{"formula": "CdY2ScC", "sg": "P4/mmm", "xc": "DFT-HSE06", "lowest optical phonon at the zone centre (negative if imaginary) [cm⁻¹]": 91.21}
{"formula": "alpha-gallium(III) nitride", "xc": "DFT-HSE06", "computed smallest direct gap [eV]": 3.199, "observed": "band gap 3.4 eV (2H)"}
{"formula": "KLaGe2O6", "sg": "Imm2", "xc": "PBEsol+U", "mean electron mass [m_e]": 0.36}
{"formula": "Sn₂MgBeP₄", "sg": "I4̄2m", "xc": "SCAN", "energy of formation [eV/atom]": -0.3}
{"formula": "Cd3Hg2S4Se", "sg": "R3m", "xc": "DFT-PBEsol", "volume [Å³/atom]": 26}
{"formula": "CsCl-type AlPd", "xc": "DFT-r2SCAN", "density of states within about 0.4 eV of the Fermi level [states/eV per atom]": 0.305}
{"formula": "ZrGd₃O", "sg": "P4̄m2", "case": "uniaxially strained by -4.5% along [001]", "xc": "DFT-PBEsol", "volume [Å³/atom]": 22}
{"formula": "NiAs-type magnesium selenide", "sg": "P6₃/mmc", "case": "(0001)-plane biaxial strain: +0.75%", "xc": "DFT-PBEsol", "energy relative to the unstrained cell [meV/atom]": 0.991, "mean in-plane stress, positive in tension [GPa]": 1.085}
{"formula": "Bi₂YLa", "sg": "R3̄m", "case": "biaxially strained by +1% in the (101̄0) plane, cell otherwise fixed", "xc": "MACE-MPA-0 (machine-learned potential)", "energy relative to the unstrained cell [meV/atom]": 2.451, "mean in-plane stress, positive in tension [GPa]": 1.118}
{"formula": "AlZnTa₂", "sg": "Amm2", "xc": "PET-MAD-S 1.6 (machine-learned potential)", "energy of formation [eV/atom]": -0.2}
{"formula": "Sc4SiGeS2", "sg": "I-4m2", "case": "on the lattice of Y4SiGeS2", "xc": "HSEsol", "density of states within about 0.2 eV of the Fermi level [states/eV per atom]": 0.077}
{"formula": "TiMoVCrC2", "sg": "P4mm", "xc": "DFT-HSE06", "energy of formation [eV/atom]": -0.3}
{"formula": "Al₄NPAs₂", "sg": "P4̄m2", "xc": "DFT-PBEsol", "remark": "doubtful", "static permittivity": 13}
{"formula": "SiO2", "sg": "Ima2", "xc": "DFT-r2SCAN", "lowest optical phonon at the zone centre (negative if imaginary) [cm⁻¹]": 79.24}
{"formula": "3R-niobium(IV) selenide", "sg": "R3m", "xc": "rVV10", "lowest optical phonon at the zone centre (negative if imaginary) [cm⁻¹]": 123.1}
{"formula": "V2TaSn", "sg": "Cmcm", "case": "-2.25% biaxial strain in the (001) plane", "xc": "PET-OMat-S (machine-learned potential)", "remark": "without LO-TO splitting", "top optical phonon [cm-1]": 301}